First-principles data

## Nb2Rh9Zn (P4/mmm)
HSEsol results
density of states within about 0.4 eV of the Fermi energy: 0.507 states/eV per atom

## monoclinic K2Li2O4Rh (C2/m), substitutional fluorine on the oxygen site (3-fold site), substitution level 1/16
PBEsol results
total spin moment per cell: 3 μB
largest on-site spin moment: 0.519 μB

## tetragonal S2Sn (I4_1/amd), substitutional lead on the tin site, substitution level 1/8
HSE06 results
remark: doubtful: it includes the strain energy of another functional's geometry
substitutional energy: 1.4 eV

## stannite CdCu2S4Sn (I-42m), substitutional vanadium on the tin site, substitution level 1/4
MS1 results
remark: doubtful: it includes the strain energy of another functional's geometry
substitutional energy: -1.2 eV

## triclinic CaGe2O5, substitutional selenium on the oxygen site (site 3 of 5), x_Se = 10%
HSE06 results
calculated max. energy gap near E_F: 3.257 eV
calculated occupied-unoccupied gap: 3.257 eV

## trigonal ordered K1.5Na0.5O (P-3m1)
r2SCAN results
remark: doubtful: it relaxed to a cell whose proportions differ from the given one's by over 8%
mixing enthalpy with respect to P-3m1 Na2O and P-3m1 K2O: 6.894 meV/atom

## monoclinic In8SSe4Te3 (Pm), neutral sulfur antisite on the tellurium site (site 1 of 3), 32 atoms per supercell, pure elements as reference
MACE-MPA-0+D3(BJ) (machine-learned potential) results
formation energy E_f: -0.6 eV

## rhombohedral SSb4SeTe4 (R3m), substitutional oxygen on the sulfur site, substitution level 1/4
r2SCAN+D3(BJ) results
calculated occupied-unoccupied gap: 0.174 eV

## Cu2ZnSiS3Te (Cm), (010) surface, 3.8 Å film
LDA results
ionisation energy: 5.4 eV

## monoclinic As2Nb (C2/m), substitutional copper on the arsenic site (8-fold site), substitution level 1/24
r2SCAN results
a-axis lattice constant: 9.374 angstrom
b: 3.436 angstrom
c-axis length: 7.796 angstrom
mean distance between the dopant and its 8 nearest neighbours: 2.854 angstrom
lattice volume change on a per-atom basis: -0.211 %

## (100) monoclinic Nb3Ti7 surface (C2/m), slab thickness = 13.0 Å
PBEsol results
density of states within about 0.2 eV of the Fermi energy: 1.651 states/eV per atom

## Hf3ZrO (P1), C substituting for O (next to 5 Hf and 1 Zr), 1 in 6
r2SCAN results
a-axis lattice constant: 5.625 angstrom
b: 6.080 angstrom
c-axis length: 6.080 angstrom
mean distance between the dopant and its 6 nearest neighbours: 2.246 angstrom
lattice volume change on a per-atom basis: 0.739 %